DFT results

formula & symmetry & case & method & remark & result & measured \\
\hline
Fe2 Gd1 Na1 O12 Ti4 & No. 105 & - & r2SCAN+U & the magnetic order is undecided & largest atomic magnetic moment 6.88 μB; saturation magnetisation μ_0M_s 0.82 T; energy change from FM to the most stable non-FM ordering 0.0 meV per magnetic atom & - \\
LiLa2Mg3 & R-3m & - & anisotropic Eliashberg theory in r2SCAN & - & anisotropic Eliashberg T$_{c}$ (r2SCAN) 2.2 K & - \\
Ge3 O8 Ti1 & No. 65 & - & r2SCAN & - & V/N 9.6 A^3/atom & - \\
Mo3 N4 & No. 176 & - & Meep, on r2SCAN & - & wire-grid polarisation extinction ratio for 193 nm light 27.6 dB; TM transmittance of the wire-grid polarizer at 193 nm 28 % & - \\
Bi1 La3 O1 & No. 221 & - & Eliashberg theory (on r2SCAN's linear response, with PBEsol's spin-orbit correction) & - & linear specific heat coefficient γ$_{el}$ (r2SCAN, incl. any SOC correction) 26.86 mJ/(mol K²); superconducting transition temperature from anisotropic Eliashberg theory in r2SCAN, including any correction for spin-orbit coupling 8.7 K; λ$_{ep}$ (r2SCAN, with any SOC correction) 1.25; isotropic Eliashberg T$_{c}$ (r2SCAN, SOC-corrected where applicable) 8.5 K; r2SCAN pairing gap variation over the Fermi surface, with spin-orbit correction if any 21 %; London magnetic penetration depth of the defect-free crystal (r2SCAN plus any SOC correction) 59 nm & - \\
Sc3InN2 & P63/mmc & - & r2SCAN & - & modulus of elasticity in shear 93 GPa; Young's modulus 226 GPa & - \\
V2BeSi3 & C2221 & (011) surface & r2SCAN & - & work function 4.88 eV & - \\
As1 Ga2 Ge1 Sb1 & No. 44 & wavelength: 850, thickness: 800, diameter: 10, bias: 2.8, gap: HSE06, bands: hse06 & AMSET (on HSE06's bands) & - & μ$_{n}$ (photodiode) 3227.9 cm²/(V s); μ$_{h}$ (photodiode) 1488.5 cm²/(V s) & - \\
La2PdThO6 & P4/mmm & - & r2SCAN & - & modulus of elasticity in shear 70 GPa; Young's modulus 183 GPa & - \\
Ga1 Ge1 Li1 P2 S2 Zn1 & No. 81 & - & HSE06 & - & formation enthalpy -0.69 eV/atom & - \\
Ag1 Na1 S4 Si1 Zn1 & No. 7 & - & HSE06 & - & calculated band-gap energy 3.48 eV & - \\
Pd1 Pt2 Zr1 & No. 63 & start: r²SCAN & G₀W₀@r2SCAN & - & quasiparticle residue Z$_{F}$ at the Fermi surface in G₀W₀ starting from r2SCAN 0.72; Fermi-level band narrowing in r2SCAN-based single-shot GW 8 %; G0W0 occupied bandwidth (r2SCAN starting point) 8.90 eV & - \\
Li2 Na1 O4 P1 & No. 31 & - & r2SCAN & without LO-TO splitting & top zone-centre optical mode 1084 cm^-1 & - \\
Hf1 Mg1 Zr1 & No. 107 & - & r2SCAN & - & V/N 23.0 A^3/atom & - \\
Hf2 K1 Nb2 O12 Sr3 & No. 115 & - & r2SCAN & - & calculated density 6.39 g/cm^3; decomposition energy ΔE$_{d}$ (compound minus competing phases) 35 meV atom⁻¹; atomization energy per atom 6.58 eV/atom; density of states at the Fermi level 0.20 per eV per atom & - \\
brannerite-type CdV$_{2}$O$_{6}$ & No. 12 & gap: HSE06, wavelength: 193, period: 100, width: 30, height: 150 & r2SCAN with the gap of HSE06, with independent particles & - & 193 nm refractive index (RI) of the film 2.19; 193 nm k value of the film 1.10 & - \\
MgMo2CN2 & P63/mmc & - & PBEsol & - & net magnetization 0.00 Bohr magnetons per atom & - \\
Ca2 Ir1 La1 Sr1 & No. 12 & - & r2SCAN & - & calculated band-gap energy 0.00 eV & - \\
Ca6 La1 Pt3 & No. 186 & - & r2SCAN & - & spectral bandwidth of optical hyperbolicity 0.00 eV; chroma C* 23; L* value 84; a* -8; color coordinate b* 21; minimum plasma energy over polarizations 1.75 eV & - \\
ZrIrIn & P-62m & - & r2SCAN & the magnetic order is undecided & net magnetization 0.03 Bohr magnetons per atom & - \\
Sr6Mg23In & Fm-3m & - & r2SCAN & - & calculated band-gap energy 0.00 eV & - \\
Hf7 Ni3 & No. 186 & - & r2SCAN & - & modulus of elasticity in shear 41 GPa; Young's modulus 110 GPa & - \\
GeSb2Te4 & Pnma & - & HSE06 & - & calculated band-gap energy 0.26 eV & - \\
Be1 Mg4 O25 Si10 & No. 67 & - & r2SCAN, of the electrons alone, at long wavelengths & - & refractive index n 1.492; birefringence magnitude 0.029 & - \\
Si2 Te3 & No. 8 & - & HSE06 & - & calculated band-gap energy 2.60 eV & Si2 Te3 (P-31c): band gap 2.2 eV \\
Mg1 Na1 Sc1 Se2 Te1 & No. 160 & - & r2SCAN with spin-orbit coupling & - & Rashba contribution to the spin texture at the conduction band edge (r2SCAN) 39 %; fraction of the CBM spin texture along a single axis (r2SCAN) 98 %; overall single-axis fraction of the CBM spin texture (r2SCAN) 50 %; valence-band-edge valley splitting calculated with r²SCAN 0.000 meV & - \\
Cu1 Dy2 Rh1 & No. 225 & (111) slab & r2SCAN & - & surface formation energy 1.26 J m⁻² & - \\
perovskite NaMgH$_{3}$ & - & - & r2SCAN & - & K$_{0}$ 30 GPa & - \\
Ti1 V2 W1 & No. 225 & - & r2SCAN & - & V/N 15.0 A^3/atom & - \\
Cl1 Cu2 S1 & No. 164 & - & r2SCAN, for the best-conducting or the mean polarisation & - & ħω_p of the lowest plasmon (most conductive polarisation or polarisation average) 1.73 eV & - \\
As1 Ga3 S3 & No. 160 & - & r2SCAN+rVV10 & - & K$_{0}$ 60 GPa & - \\
F1 N1 Ti1 & No. 59 & - & r2SCAN+rVV10 & - & calculated density 3.94 g/cm^3; decomposition energy ΔE$_{d}$ (compound minus competing phases) 60 meV atom⁻¹; atomization energy per atom 6.05 eV/atom & - \\